(111) surface of copper, initially bare, with 4.6 bromine atoms added per square nanometer, recoil ejection of CuBr from the surface, whole CuBr group kicked away from the surface along its normal, ligands shared with neighbours included, 9 Cu-Cu and 2 Br-Cu surface bonds, Cu 2.02 Å below the topmost atom, 0.66 nm² slab cell at 0 K, single trajectory, 5.127 eV recoil / r²SCAN molecular dynamics / gain in potential energy (at 22.05 fs): 0.63 eV / gain in potential energy (at 43.8 fs): 1.37 eV / gain in potential energy (at 66.62 fs): 2.03 eV / gain in potential energy (at 93.24 fs): 2.85 eV / gain in potential energy (at 128.9 fs): 3.46 eV / gain in potential energy (at 168.9 fs): 3.90 eV
m-HfO$_2$($\bar{1}$11) (bare, then O exchanged for 2 Br, 5.3/nm²), recoil ejection of HfBr2 from the surface, HfBr$_2$ given 12.2 eV along the outward surface normal as one unit, bound to the surface by 3 Hf-Br and 1 Hf-O bonds, Hf 2.07 Å beneath the top atom, 1.31 nm² cell, T = 0 K, one MD run / r²SCAN molecular dynamics (remark: may be off, as the trajectory didn't conserve energy well) / gain in potential energy (at 20.04 fs): 1.42 eV / gain in potential energy (at 44.04 fs): 3.83 eV / gain in potential energy (at 71.81 fs): 5.34 eV / gain in potential energy (at 101.64 fs): 6.02 eV / gain in potential energy (at 139.95 fs): 6.56 eV / gain in potential energy (at 179.47 fs): 5.99 eV
bare Mo(100), recoil ejection of Mo from the surface, kick 25° from the outward normal at a random open azimuth to the Mo atom, which has 9 Mo-Mo bonds to the surface and is outermost, 0.79 nm² cell at 0 K, one trajectory after a recoil of 8.699 eV / r²SCAN molecular dynamics / gain in potential energy (at 148.22 fs): 5.62 eV / gain in potential energy (at 186.66 fs): 5.91 eV / gain in potential energy (at 235.38 fs): 6.04 eV
bare buckled-dimer Si(100)-p(2×2) + Cl (8.5 nm⁻²), recoil ejection of SiCl2 from the surface, single trajectory, recoil energy 6.226 eV, whole SiCl$_2$ group kicked along the outward surface normal, 2 Si–Si bonds to the surface, group's Si atom 3.57 Å below the topmost atom, 1.18 nm² cell, 0 K / r²SCAN molecular dynamics / gain in potential energy (at 401.81 fs): 4.59 eV / gain in potential energy (at 489.25 fs): 4.47 eV / gain in potential energy (at 572.72 fs): 4.54 eV
amorphous SiO2 with 4.1 Si-CH3 per nm², one impact of a neutral 25 eV Kr atom, incident along the normal, aimed at a point 0.1 Å from the highest Si atom, on a line that passes 1.28 Å from H 1.7 Å above the top and 1.40 Å from C 0.8 Å above the top, slab at 0 K, depths below the host's highest atom, negative above it / r²SCAN molecular dynamics (remark: the total energy wasn't well conserved; one trajectory, not a mean; a learned potential made the glass) / gain in potential energy (at 1.3 fs): -0.01 eV / gain in potential energy (at 10.3 fs): 0.08 eV / gain in potential energy (at 19.3 fs): 0.67 eV / gain in potential energy (at 28.3 fs): 1.79 eV / gain in potential energy (at 37.3 fs): 3.56 eV / gain in potential energy (at 47.8 fs): 9.39 eV